DFT results

| Formula | Case | Functional | Remark | out-of-plane IR intensity per cell [km/mol] |
|---|---|---|---|---|
| (0001) surface of β-Si<sub>3</sub>N<sub>4</sub> bearing 6.0 NH<sub>2</sub> and 6.0 NH per square nanometer | band of the rock of NH2 bonded to Si (3 modes per cell) at the reacting site after the step N-H* + Hf(MeCp)2Me(OMe) → N-Hf(MeCp)2(OMe)* + CH4, 1.5 nm² surface cell | rev-vdW-DF2 | not checked against measurements; the product may have lower forms | 2.2 |
| clean Si(111)-2×2 with adatoms | band of the antisymmetric deformation of SiH3 bonded to Si (2 modes per cell) at the reacting site after the step SiH4(g) → SiH3* + H* (at an adatom and the nearest rest atom (bare Si and bare Si)), 1.5 nm² surface cell | DFT-PBEsol | not checked against measurements; the product may have lower forms | 0.0 |
| hydroxylated m-HfO<sub>2</sub>(-111) (2.3 terminal OH and 2.3 μ-OH per nm²) | band of the antisymmetric Hf-O stretch of O bonded to two Hf (mixed with the antisymmetric Hf-O stretch of O bonded to three Hf; one mode per cell) at the reacting site after the step (O)2HfCl2* + H2O → (O)2HfCl(OH)* + HCl (earlier: HfCl4 binds at O-H and loses Cl as HCl, then the grafted group loses Cl as HCl to another O-H), 1.3 nm² surface cell | DFT-PBEsol | not checked against measurements; the product may have lower forms | 3.0 |
| hydroxylated (101) face of α-cristobalite SiO<sub>2</sub> with 4.9 OH nm⁻² present as single silanols | band of the rock of CH3 bonded to N (the 3rd highest in wavenumber of 5 such; 2 modes per cell) at the reacting site after the step O-H* + SiMe2(NMe2)2 → O-SiMe(NMe2)2* + CH4, 1.6 nm² surface cell | rev-vdW-DF2 | not checked against measurements; the product may have lower forms | 8.9 |
| H-terminated Ge(111) (one H per surface Ge atom) | band of the Ge-H stretch of GeH bonded to three Ge (9 modes per cell), 1.2 nm² surface cell | rev-vdW-DF2 | not checked against measurements | 230 |
| hydroxylated α-Al2O3(0001), with 15.3 bridging OH per nm² | band of the O-H stretch of OH bonded to two Al (the lower in wavenumber of 2 such; 2 modes per cell) at the reacting site before the step O-H* + Hf(MeCp)2Me(OMe) → O-Hf(MeCp)2(OMe)* + CH4, 1.4 nm² cell | DFT-PBEsol | not checked against measurements | 14 |